Calculated properties

Calculations on the splitting of a free TaCl₂I molecule into neutral TaCl₂ and I fragments with CCSD(T)//ωB97X-D3(BJ) (remark: not checked against measurements; a ground state's spin is unsure) yield a bond cleavage energy at 0 K of 3.23 eV.

With dielectric-dependent r2SCAN hybrid on r2SCAN geometries, we obtain for Sb on Ge's site at the Lomer edge dislocation in Ge [Fd-3m] (Burgers vector 1/2⟨110⟩, line along ⟨110⟩, glide plane (001), core structure: 5/7 ring, one defect per 16.1 Å of line) (remark: the same calculation in r2SCAN missed its lab check in Si; an electronic state is unsure; the crystal between the cell's cores is strongly sheared) a defect–dislocation binding energy for q = +1, positive for attraction of 0.41 eV.

With DFT-HSE06, we obtain for the point defect Mnᵢ in beta-silicon carbide (remark: a lower state may be missing; a further charge may be stable; this method missed its lab check) a max. stable charge state q of 2 e and a minimum stable charge q_min of 0.00 e.

Calculations on Se on O's site in α-quartz SiO2 [P3221] (charge -1, spin 1/2, about C1 symmetry, nucleus: O with 2 Si at 1.58 to 1.67 Å, 1.67 Å from the atom with the most spin) with DFT-HSE06 (remark: this charge is never the stable one) yield a smallest-magnitude principal value of the ¹⁷O hyperfine tensor of -20.8 MHz, a ¹⁷O principal hyperfine coupling constant (middle by magnitude) of -21.1 MHz, a ¹⁷O HFC principal value A_ii (greatest in magnitude) of -25.7 MHz and a core correction A_1c to the ¹⁷O Fermi-contact hyperfine coupling of 0.38 MHz.

With transition-state theory on r2SCAN+rVV10, we obtain for one Kr atom in amorphous SiO₂ containing one OH for every six silicon atoms (simulated as Si₃₆O₇₅H₆) (at one cell's bottleneck, in a ring of 12 Si and 12 O atoms, centred 2.28 Å from the nearest atom of the undisturbed glass, closest contact Kr to O 2.83 Å) (remark: not checked against measurements; the glass is a bond-switching model; may hold only below about 10^5 Pa; uncertain by an order of magnitude or more; a real film may be far more permeable) a log10 of that cell's dilute-gas permeability in mol/(m s Pa) at 25 °C of -25.2.

With r2SCAN+rVV10, we obtain for monoclinic (P21/c) ZrO2 with Ge on 3.12% of the cation sites and uncompensated vacancies on 1.56% of the O sites (stress-free, one quasi-random Zr31GeO63 cell) a mean q_B(Ge) of 1.37 e, a mean q_B(Zr) of 2.68 e and a mean q_B(O) of -1.34 e.

Calculations on the reaction Ru(EtCp)2* → Ru(cyclo[C(CH2CH2)CHCHCHCH])(EtCp)* + H* on Ru(10-11) with r2SCAN+rVV10//rev-vdW-DF2 (remark: this method puts whole depositions too far uphill) yield an energy change of the surface reaction, each species adsorbed on its own of -2.75 eV.

With r2SCAN+rVV10, we obtain for AlMeCl2 adsorbed on bare anatase TiO2(101) (coverage 0.86 per nm², intact) a net charge of the adsorbed species by Bader partitioning of 0.14 e and a change in vacuum level on adsorption of 0.31 eV.

With PBEsol ΔSCF on r2SCAN+rVV10 geometries, we obtain for a surface N atom (bonded to H and Si, and to Hf of the adsorbate; donating an H bond to N; level with the adsorbate-free surface's top heavy atom) beside the adsorbed product of the step N-H* + Hf(NMe2)4 → N-Hf(NMe2)3* + HNMe2 on β-Si₃N₄(10-10) termination carrying 4.5 NH₂ + 4.5 NH per nm² (coverage 0.76 per nm²) (remark: its lab check passed, but had no case like this; the product may have lower forms) a binding energy E_b of the nitrogen 1s level with respect to the vacuum level of the surface without adsorbates (calibrated to one measured line) of 400.73 eV and a ΔBE(N 1s) vs. the substrate peak of -0.74 eV.

Calculations on an O atom (bonded to 2 In, 1 Ga and 1 Zn; 3.15 Å from the defect) at interstitial H (charge +1; as a hydroxyl; nearest metals In at 2.4 Å, In at 2.8 Å, Zn at 2.8 Å, In at 2.8 Å and In at 2.9 Å) in amorphous InGaZnO_x (In/Ga/Zn molar ratio 3/1/1) with DFT-r2SCAN (remark: such values missed their lab check; a learned potential made the glass) yield a ¹⁷O NMR quadrupolar coupling parameter C_Q of 2.62 MHz and an EFG tensor asymmetry of 0.86.

Calculations on substitutional F on the O site in amorphous In-Ga-O (In:Ga = 3:1) (charge -1, as a fluoride ion, with two electrons trapped near it, with F bonded to In at 2.10 Å, In at 2.18 Å) with DFT-r2SCAN (remark: a learned potential made the glass; in a larger cell the conduction band may take its electrons) yield a harmonic wavenumber of the highest localised defect vibration (host immobilised) of 427 cm-1 and an AIM charge q(F) of that atom of -0.81 e.

With harmonic transition-state theory on RPBE//rev-vdW-DF2, we obtain for Ir(CH₂CHCH₂)₂* → Ir(CH₂CHCH₂)* + CH₂CHCH₂* on Al/Ir-terminated IrAl(110) (remark: a bond is so stretched that an adsorbate may be little more than its pieces; no saddle, and the path may rise further) a log10 k_f(200 °C) in s⁻¹ of 8.7, a log10 k_f(300 °C) in s⁻¹ of 9.4 and a log10 k_f(400 °C) in s⁻¹ of 9.9.

Calculations on the point defect Feᵢ in rock-salt magnesium oxide (charge +1, 3 unpaired electrons, no free-carrier scattering, 1e20 defects/cm³) with HSE06 (partly with r2SCAN force constants) + T-matrix and Boltzmann transport (remark: the same calculation in r2SCAN missed its lab check on dopants that give free carriers; the defect's scattering is probably a little low; leaves out scattering by the defect's spin or reorientation; rough, as an atom is too loosely held to be harmonic) yield a mean inverse phonon lifetime at 2 THz from defect-induced force-constant changes alone of 110 ns⁻¹, a mean inverse phonon lifetime at 3 THz from defect-induced force-constant changes alone of 220 ns⁻¹, a mean inverse phonon lifetime at 4 THz from defect-induced force-constant changes alone of 220 ns⁻¹, a mean inverse phonon lifetime at 6 THz from defect-induced force-constant changes alone of 240 ns⁻¹, a mean inverse phonon lifetime at 8 THz from defect-induced force-constant changes alone of 230 ns⁻¹ and a mean inverse phonon lifetime at 12 THz from defect-induced force-constant changes alone of 300 ns⁻¹.

With optB88-vdW//rev-vdW-DF2, we obtain for H(ads) on Rh(111) with an existing CO coverage of 4.0 nm⁻² (1.01 nm² cell) (remark: the same calculation in rev-vdW-DF2 missed its lab check on clean surfaces) a reaction energy of formation from gaseous H₂ of -0.43 eV and a change in E_ads with respect to the pristine surface (positive = less strongly bound) of 0.03 eV.

Calculations on MoO2Cl2 adsorbed on a full inhibitor layer of isopropanol (bound by iPrOH → C3H7O* + ½ H2; 3.9 per nm²) on pristine Mo(110) (1.54 nm² cell) with optB88-vdW//r2SCAN+rVV10 (remark: not checked against measurements) yield a molecular adsorption energy (negative if bound) of -1.06 eV.

With r2SCAN+rVV10, we obtain for a free-standing (110) film of 8 cation layers cut from monoclinic (P21/c) Hf0.5Zr0.5O2 (Hf and Zr in alternate planes, with 1 H2O taken up on each face per 38 Å² cell) (remark: not checked against measurements; sensitive to the arrangement of H) a CN_eff (cation layer 1 from the higher-E_vac side) of 5.9, a CN_eff (cation layer 2 from the higher-E_vac side) of 6.7, a CN_eff (cation layer 3 from the higher-E_vac side) of 6.7, a CN_eff (cation layer 4 from the higher-E_vac side) of 6.7, a CN_eff (cation layer 5 from the higher-E_vac side) of 6.7 and a CN_eff (cation layer 6 from the higher-E_vac side) of 6.7.

With r2SCAN ΔSCF, we obtain for an O atom (neighbours Ga at 1.85 Å (which has 4 O), Ga at 1.93 Å (5 O), In at 2.23 Å (5 O); 2.57 Å from the defect) at an O vacancy (charge 0; the missing O was bonded to 1 In, 1 Ga and 1 Zn; nearest metals Zn at 1.7 Å, In at 1.8 Å, Ga at 2.4 Å, Zn at 2.9 Å and In at 3.2 Å) in amorphous In-Ga-Zn oxide (In:Ga:Zn = 2:1:2) (remark: not checked against measurements; a learned potential made the glass) an O 1s core-level shift (CLS) from the mean O binding energy in the pristine film of 0.05 eV.

Calculations on the reaction C2H4* + O* → CH2CH* + OH* on W(110) with RPBE//rev-vdW-DF2 yield an activation energy relative to the separately adsorbed reactants of 1.48 eV.

Calculations on the gas-phase ion-pair formation e⁻ + WO2Me2 → W(O)Me2⁺ + O⁻ + e⁻ with CCSD(T)//ωB97X-D3(BJ) (remark: not checked against measurements; some of this molecule's thresholds have a large triples correction) yield a thermodynamic threshold (T = 0 K) of 13.70 eV.

Calculations on an O atom (bonded to 2 In and 2 Zn; 3.55 Å from the defect) at interstitial H (charge -1; as H on metal; nearest metals Zn at 1.8 Å, In at 2.0 Å, Zn at 2.1 Å, Ga at 3.1 Å and Ga at 3.4 Å) in a-InGaZnO₄ (cooling rate 3 K/ps) with LAK on r2SCAN geometries (remark: such values missed their lab check; a learned potential made the glass; usually not the lowest form at this charge; includes a lasting rearrangement of the glass) yield a ¹⁷O NMR quadrupolar coupling parameter C_Q of -1.47 MHz.

With DFT-r2SCAN, we obtain for a Ga atom (bonded to 5 O; 3.90 Å from the defect) at an O vacancy (charge 0; the missing O was bonded to 3 Ga; nearest metals Ga at 1.1 Å, Ga at 1.7 Å, Ga at 2.6 Å, Ga at 3.1 Å and Ga at 3.5 Å) in Ga₂O₃ with an amorphous structure (remark: not checked against measurements; a learned potential made the glass; with the core hole its sign may differ) an initial-state Ga 1s core-level binding energy shift relative to the Ga average in the defect-free film of 0.08 eV and an initial-state ΔBE(Ga 1s) vs. the same atom without the defect of 0.18 eV.

Calculations on rock-salt tantalum carbide with PBEsol + Boltzmann transport (remark: the same calculation in r2SCAN missed its lab check; the phonons aren't converged; the mean free path is too short for Boltzmann transport to be reliable) yield a phonon contribution to the electrical resistivity at 295 K of 15.3 μΩ cm, a phonon contribution to the electrical resistivity at 373 K of 20.1 μΩ cm and a phonon contribution to the electrical resistivity at 673 K of 37.5 μΩ cm.

Calculations on surface-bound CO₂ on (10-11)-oriented hexagonal MoSi₂ with silicon termination with rev-vdW-DF2 yield a shortest interfacial O–Si bond, adsorbate O to surface Si of 1.77 Å, a shortest interfacial C–Mo bond, adsorbate C to surface Mo of 2.16 Å, a shortest interfacial C–Si bond, adsorbate C to surface Si of 2.39 Å and a longest oxygen-carbon bond length in the adsorbate of 1.32 Å.

With scalar-relativistic CCSD(T), we obtain for a pair of neutral Cr and I atoms in vacuum (lowest electronic state found, relative to the separate atoms) (remark: not checked against measurements) a pair interaction energy at an interatomic distance of 1.6 Å of 13.58 eV, a pair interaction energy at an interatomic distance of 1.8 Å of 4.207 eV, a pair interaction energy at an interatomic distance of 2 Å of -0.212 eV and a pair interaction energy at an interatomic distance of 2.2 Å of -2.149 eV.

With r2SCAN+rVV10, we obtain for a substrate-free ZrO₂ film with a thickness of 8 cation layers, cut parallel to the (101) plane of the polar Pca21 crystal (polar axis c, at +1.5% biaxial strain, with 1 × (OH⁻ added on the positive face and H⁺ added on the negative face) per 38 Å² cell) (remark: not checked against measurements; sensitive to the arrangement of H; the k-mesh can miss a band edge) an ionization potential of the positively poled surface of 6.95 eV, an ionization potential (IP) of the negative polar face of 5.50 eV, an electron affinity χ of the positively poled surface of 3.46 eV, an electron affinity of the negative polar surface of 2.02 eV and a calculated band gap (counting any surface states) of 3.5 eV.

Calculations on an In atom (neighbours O at 2.11, 2.12, 2.15, 2.19, 2.24 and 2.36 Å; nearest metal In at 3.12 Å; 2.94 Å from the defect) at interstitial H (charge +1; as a hydroxyl; nearest metals Zn at 2.5 Å, Zn at 2.5 Å, In at 2.8 Å, In at 2.9 Å and In at 3.1 Å) in amorphous indium-zinc oxide (1:1 In:Zn) with HSE06 ΔSCF on r2SCAN geometries (remark: not checked against measurements; a learned potential made the glass; without the cell's charged background, about 0.2 eV higher per unit of positive charge) yield an In 3d core-level shift (CLS) from the mean In binding energy in the pristine film of 0.05 eV.

Calculations on the gas-phase dissociative ionization e⁻ + SbCl2(OMe) → SbCl(OMe) + Cl⁺ + 2 e⁻ with CCSD(T)//ωB97X-D3(BJ) (remark: not checked against measurements) yield a thermodynamic threshold (T = 0 K) of 16.47 eV.

Calculations on Pb on Zn's site in Zn2SnO4 [P4122] (on the 4c site with 4 O neighbours at a mean 1.99 Å) with DFT-HSE06 (remark: spin-orbit coupling matters here, and is left out; the host's gap may be too narrow) yield a transition level ε(+/2+) measured from the VBM of 1.59 eV, a transition level ε(+/2+) measured down from the CBM of 1.74 eV, a transition level ε(0/+) measured from the VBM of 1.91 eV and a transition level ε(0/+) measured down from the CBM of 1.42 eV.

With ωB97M-V//ωB97X-D3(BJ), we obtain for the splitting of a free SiF₃Cl molecule into neutral SiF₃ and Cl fragments (remark: not checked against measurements) a bond cleavage energy at 0 K of 5.10 eV.

With RPBE at r2SCAN's lattice, we obtain for the (B_Al + Hᵢ) complex in wurtzite aluminum nitride (charge -1, Cs symmetry, local vibrational mode: the highest of 5, mainly a stretch of B-H) a harmonic wavenumber of 2354 cm-1.

Calculations on Ge (Fd-3m) doped with 1.85 at.% substitutional In (8.1×10²⁰ cm⁻³) (periodic array of neutral dopants, at the undoped r2SCAN lattice, no spin-orbit coupling, conduction band edge taken at L) with LAK on r2SCAN geometries (remark: the same calculation in HSE06 missed its lab check) yield an optical band gap widening of 0.528 eV, an optical effective mass of holes m*_opt of 0.306 m_0 and an unscreened Drude plasma energy of 1.91 eV.

Calculations on the (Al_Si + B_Si) complex in diamond cubic silicon [No. 227] (charge -1, spin 1/2, about C3v symmetry, nucleus: Si with 4 Si at 2.36 to 2.37 Å, 6.11 Å from the atom with the most spin, mean of 3 alike) with PBEsol on HSE06 geometries (remark: probably depends on the cell's size) yield a site spin magnetisation (Voronoi-cell integration) of 0.015 electrons.